Calculated properties

HSE06 predicts that a normal Si–Si bond in the vicinity of the Si0.75Ge0.25(001)/SiO2 interface (Si0.75Ge0.25 at the in-plane lattice constant of Si) (1.6 Å into the Si0.75Ge0.25 from interface 1, total charge 0, reaction: Si-Si + H2S → Si-SH + H-Si) (remark: one path at one site in one model; an end point may not be fully relaxed; the reactants have a lower arrangement; not checked against measurements) has an initial-state energy on the reaction path, measured from the bare neutral site and isolated H2S of 1.03 eV.